Computed values

| Formula | Space group | System | Theory | Remark | Result |
|---|---|---|---|---|---|
| hexagonal Li2 Si1 Zn1 | No. 194 | geometry optimized at the r²SCAN level | LAK | - | product ρλ of resistivity and mean free path (constant mean free path, along a) 37.1 ×10⁻¹⁶ Ω m²; product ρλ of resistivity and mean free path (constant mean free path, along c) 154 ×10⁻¹⁶ Ω m²; product ρλ of resistivity and mean free path (constant mean free path, from the conductivity's mean over directions) 49.7 ×10⁻¹⁶ Ω m² |
| Pca2₁ ZrO2 with 6.25% Sc on cation sites, compensated by vacancies on 1.56% of O sites | - | uniform cation-plane-crossing switching path through Pbcm (oxygen crosses), (001) film, ε_biax = +2%, one quasirandom Zr30Sc2O63 cell | r²SCAN | not checked against measurements | switching barrier 155.8 meV per formula unit; energy of the reversed state relative to the start, with the dopants left in place 1.9 meV per formula unit; spontaneous polarization (half the charge switched along c) 71.5 μC/cm² |
| In-Ga-Zn oxide (amorphous, 5:1:6 metal atomic ratio) | - | O atom (bonded to 2 In, 1 Ga and 1 Zn; 2.85 Å from the defect) at an O vacancy holding two H (charge +2; as one H on metal and a hydroxyl; the missing O was bonded to 3 In; nearest metals In at 2.0 Å, In at 2.3 Å, In at 2.6 Å, In at 2.9 Å and In at 3.3 Å) | r²SCAN | such values missed their lab check; a learned potential made the glass | quadrupole coupling C_Q of ¹⁷O -2.83 MHz; field-gradient asymmetry η 0.72 |
| adlayer of acac on Si-terminated CoSi2(111) | - | 1.49 nm² cell, acac: acetylacetonate | rev-vdW-DF2 | - | work function (0.7 per nm²) 4.17 eV; mean Bader charge per adsorbate (0.7 per nm²) -1.00 e; work function (1.3 per nm²) 3.50 eV; mean Bader charge per adsorbate (1.3 per nm²) -1.04 e; work function (2.0 per nm²) 3.21 eV; mean Bader charge per adsorbate (2.0 per nm²) -1.10 e |
| gaseous SiHCl | - | name: chlorosilylene | ωB97X-D3(BJ) | - | Hirshfeld charge on the Si atom 0.24 e; Hirshfeld charge on the H atom -0.10 e; Hirshfeld charge on the Cl atom -0.14 e |
| reaction of NbCl5 with HI to form NbCl4I and HCl in the gas phase | - | - | PW6B95-D3(BJ)//ωB97X-D3(BJ) | the same calculation in ωB97M-V missed its lab check on transition metals' reaction enthalpies | reaction enthalpy at 298 K 3.0 kJ/mol |
| monoclinic ZrO2 | P21/c | F on O's site, threefold O site, charge +1, no free-carrier scattering, averaged over directions | PBEsol (partly with r2SCAN force constants) + T-matrix and Boltzmann transport | the same calculation in r2SCAN missed its lab check on dopants that give free carriers; the defect's scattering is probably a little low; the host's anharmonic force constants fit less well than usual | threshold defect concentration (lowering the lattice thermal conductivity at 300 K by 10%) 3.8e+20 cm⁻³ |
| SiClI3 adsorbed on Ru/Si-terminated CsCl-type RuSi(110) | - | - | detailed balance with unit sticking on r2SCAN+rVV10//rev-vdW-DF2 | the same calculation in rev-vdW-DF2 missed its lab check on binding energies; some starts fell apart, so it may be short-lived | log10 of the desorption rate constant in s⁻¹ (200 °C) 4.0; log10 of the desorption rate constant in s⁻¹ (300 °C) 6.3; log10 of the desorption rate constant in s⁻¹ (400 °C) 7.8 |
| SiOCH/IrAl(110) interface with a thin melt-quenched SiOCH layer on CsCl-type IrAl | - | 54×10¹⁴ atoms/cm² in the layer, 2-sample average, 101 Å² lateral cell | LAK + Boltzmann transport | the same calculation in r2SCAN missed its lab check on pure metals; a learned potential made the layer; a wider cell would probably scatter more | diffuseness 1 - p of electron scattering (share of drift momentum lost, 0 if specular) 0.399; added resistivity times thickness per surface of a thick film (averaged over current directions) 19.47 μΩ cm nm; added resistivity times thickness per surface of a thick film (current along [001]) 9.04 μΩ cm nm; added resistivity times thickness per surface of a thick film (current along [1-10]) 30.23 μΩ cm nm |
| gas-phase ion-pair formation e⁻ + InMe3(PMe3) → InMe3⁻ + PMe3⁺ + e⁻ | - | - | PBE0-D3(BJ)//ωB97X-D3(BJ) | not checked against measurements | thermochemical threshold energy at 0 K 8.11 eV |
| cleavage of the SeCl–H bond in gas-phase SeHCl | - | - | ωB97M-V//ωB97X-D3(BJ) | not checked against measurements | bond dissociation energy at 0 K 2.97 eV |
| H3O⁺-promoted acid hydrolysis of the B–O bond of the B(OH)F–OSi(OH)3 cluster in water (model of borosilicate glass) | - | 3 additional explicit water molecules, 1 M etchant, associative mechanism | ωB97M-V/SMD//B3LYP-D4 | this method missed its lab check; probably too high, as the hydronium must stay beside the bond | electronic energy of the reactant complex relative to the separated reactants -45.1 kJ/mol; electronic energy of the first transition state relative to the separated reactants (B-O forms) -32.3 kJ/mol; electronic energy of the first intermediate relative to the separated reactants (adduct) -52.0 kJ/mol; electronic energy of the second transition state relative to the separated reactants (2 H transfers) -17.0 kJ/mol; electronic energy of the second intermediate relative to the separated reactants (adduct) -21.9 kJ/mol; electronic energy of the third transition state relative to the separated reactants (B-O breaks) -18.4 kJ/mol |
| gas-phase ion-pair formation e⁻ + SiCpH3 → SiH3⁺ + Cp⁻ + e⁻ | - | - | r2SCAN-D4//ωB97X-D3(BJ) | not checked against measurements | thermochemical threshold energy at 0 K 9.36 eV |
| InGaZnO4 (amorphous, bare surface) | - | intact adsorbed PH3, θ = 0.86 nm⁻² | r2SCAN on r2SCAN+rVV10 geometries | one small patch, and a learned potential made the glass | shift of the vacuum level by the adsorbate (relative to the adsorbate-free surface) -0.93 eV |
| monoclinic HfO2 | No. 14 | iron dopant on a hafnium site, net magnetization 5 μB (q = +1), 4 μB (q = 0) | DD-r2SCAN + one-dimensional multiphonon theory with HSE06 coupling | the spin is unsure; a lower electronic state was found; the host also self-traps holes; from an extrapolated curve; near or past the s-wave limit, so it only shows fast capture; such values missed their lab check badly, and real capture can be far faster | direct multiphonon capture cross-section at 300 K (hole capture at charge 0) 4.7e-14 cm² |
| clean Si(001)-2×1 | - | band of the symmetric stretch of H bonded to two Si (one mode per cell) at the reacting site after the step Si2H6(g) → Si2H5* + H* (at the two atoms of one dimer (bare Si and bare Ge)), 2.4 nm² cell | GGA-PBEsol | not checked against measurements; the product may have lower forms | infrared intensity (per cell, field normal to the surface) 12 km/mol |